Calculated properties

Within r²SCAN, hexagonal Hf2Pt5Au(11-20) (P-62m, #189) is found to have a surface energy per unit area of 1.74 J/m2.

Within r²SCAN, rhombohedral mercuric hexafluorosilicate (R-3, #148) is found to have a net magnetic moment μ of 0.00 μB per atom.

Within r²SCAN, AgMo6S8 (R-3) is found to have a mean atomic volume of 18.3 Å³ per atom.

Within HSE (25% exact exchange in Si, 33% in Ge) defect energies in mass action, Ge:Ga ([Ga] = 10^20.12 cm⁻³) grown at 600 °C (remark: in holes, at the solubility limit) is found to have a log₁₀(doping limit/cm⁻³) of 20.46.

Within r²SCAN, HfO2: monoclinic HfO2 with 2 N added and 1 O removed, in charge state −2, structure f29f93 is found to have an E − E_initial of -0.42 eV.

monoclinic TlSnF7 (P21, #4) was studied in r2SCAN+rVV10, where its mass density equals 6.11 g/cm³ and its atomisation energy per atom equals 3.75 eV atom⁻¹.

Within HSE, thoreaulite (SnTa2O6) is found to have a calculated Eg^dir of 3.09 eV.

tetragonal CsNi2P2 (I4/mmm, #139) was studied in r2SCAN+rVV10, where its net magnetic moment μ equals 0.00 μB per atom.

ZrO2: monoclinic ZrO2 with 2 O, 1 Si and 1 H added, and 1 Zr removed, in charge state −1, structure 4a6c71 was studied in PBEsol, where its E − E_initial equals -0.29 eV.

Within r²SCAN, CoCuZnGa2 (P3m1) is found to have a net magnetic moment μ of 0.00 μB per atom.

tetragonal Ba4NTe2Cl (P4mm, #99) was studied in HSE, where its calculated Eg^dir equals 1.68 eV.

Within HSE, diamond (111) terminated with 2/3 H and 1/3 Br under −1.5% strain is found to have an ionization potential (IP) of 5.58 eV.